Computed values

Task: estimate the r2SCAN result for an O atom (bonded to 2 Ga and 1 Zn; 3.15 Å from the defect) at an O vacancy (charge +2; the missing O was bonded to 1 In and 2 Ga; nearest metals Ga at 1.9 Å, Ga at 2.2 Å, In at 2.7 Å, Ga at 3.2 Å and Zn at 3.5 Å) in low-density a-InGaZnO4 (ρ = 5.24 g/cm³) (remark: not checked against measurements; a learned potential made the glass; without the cell's charged background, about 0.2 eV higher per unit of positive charge; with the core hole its sign may differ).
Answer: initial-state chemical shift of the O 1s binding energy from its mean in the defect-free film 0.40 eV and initial-state chemical shift of the O 1s XPS binding energy from the same atom's defect-free value 0.08 eV